First-principles data

crystal & system & method & ΔZPE‡ from the initial state of the path [eV] & difference in zero-point energy between the separated products and the reactant state (products minus reactant) [eV] \\
\hline
otherwise H-passivated Si(110) surface & reaction CH3* + H* → CH4(g) (recombinative desorption) at two top atoms that surface each other across a trough (Si-CH3 and Si-H), surface cell area 1.25 nm² & r2SCAN+rVV10 & -0.12 & 0.00 \\